Calculated properties

We ran DFT (r2SCAN) on neutral Nb on the Pd site in tetragonal NbPd2Al (P4/mmm) (supercell size: 32 atoms) and found that its N(E) within ~0.4 eV of E_F is 0.588 states/eV per atom.

When substitutional W on the Mo site in monoclinic ZrMo2B4 (C2/m) (site fraction 1/10) is calculated with rMS-RPBEl, the N(E) within ~0.4 eV of E_F is 0.349 states/eV per atom.